According to vdW-DF-C09, KLaTi2O6 [Amm2] (+1% biaxial strain in the (001) plane) has an energy relative to the unstrained cell of 2.939 meV/atom and a mean in-plane stress, positive in tension of 3.865 GPa.

At the PET-OMat-S (machine-learned potential) level, H2Na5P6Sb5 [Cm] (+1.5% shear strain between [100] and [010]) shows an energy relative to the unstrained cell of 0.193 meV/atom and a shear stress of 0.173 GPa.

At the PBE+D3(BJ) level, SSe3Zr2 [Cm] (+1% biaxial strain in the (100) plane) shows an energy relative to the unstrained cell of 1.719 meV/atom and a mean in-plane stress, positive in tension of 1.340 GPa.

At the MACE-MPA-0 (machine-learned potential) level, O4ScTa [Pnc2] (-0.8% uniaxial strain along [001]) shows an energy relative to the unstrained cell of 0.382 meV/atom and a uniaxial stress, positive in tension of -1.278 GPa.

At the PET-OMat-S (machine-learned potential) level, Hf3N6Ti2Zr [P-1] (+1.6% biaxial strain in the (001) plane) shows an energy relative to the unstrained cell of 7.317 meV/atom and a mean in-plane stress, positive in tension of 6.507 GPa.

At the LDA level, Ge5Si3 [P3m1] (+1.5% biaxial strain in the (0001) plane) shows an energy relative to the unstrained cell of 5.789 meV/atom and a mean in-plane stress, positive in tension of 2.863 GPa.

At the PBEsol level, 2H-CuO2Sc (+2.4% biaxial strain in the (10-10) plane) shows an energy relative to the unstrained cell of 14.51 meV/atom and a mean in-plane stress, positive in tension of 7.486 GPa.

According to LDA, SnGe [P3m1] (-2% biaxial strain in the (0001) plane) has an energy relative to the unstrained cell of 7.670 meV/atom and a mean in-plane stress, positive in tension of -2.322 GPa.

At the GFN1-xTB (tight binding) level, Ge3Si2Sn [I-4m2] (-1.5% biaxial strain in the (001) plane) shows an energy relative to the unstrained cell of 3.484 meV/atom and a mean in-plane stress, positive in tension of -1.539 GPa.

According to MACE-MPA-0 (machine-learned potential), AlN (+1% biaxial strain in the (0001) plane) has an energy relative to the unstrained cell of 2.787 meV/atom and a mean in-plane stress, positive in tension of 4.100 GPa.

According to GFN1-xTB (tight binding), InN (+1.5% uniaxial strain along [0001]) has an energy relative to the unstrained cell of 1.220 meV/atom and a uniaxial stress, positive in tension of 1.514 GPa.

At the Stillinger-Weber (force field) level, a sheet of MoSSe (+1% biaxial strain in its plane) shows an energy relative to the unstrained cell of 2.323 meV/atom and a mean in-plane stress, positive in tension of 1.218 N/m.

According to WC, PbSiS3 [R3c] (+1% uniaxial strain along [0001]) has an energy relative to the unstrained cell of 0.061 meV/atom and a uniaxial stress, positive in tension of 0.118 GPa.

According to PBEsol, GeSi5 [P3m1] (+1.5% biaxial strain in the (0001) plane) has an energy relative to the unstrained cell of 5.817 meV/atom and a mean in-plane stress, positive in tension of 3.007 GPa.

According to PBEsol, a 2D form of Hf4Se10Zr (+2.4% biaxial strain in its plane) has an energy relative to the unstrained cell of 11.39 meV/atom and a mean in-plane stress, positive in tension of 1.860 N/m.

At the PET-OMAD-S (machine-learned potential) level, a 2D form of InS (-0.75% uniaxial strain in its plane, at right angles to a shortest lattice vector) shows an energy relative to the unstrained cell of 0.303 meV/atom and a uniaxial stress, positive in tension of -0.390 N/m.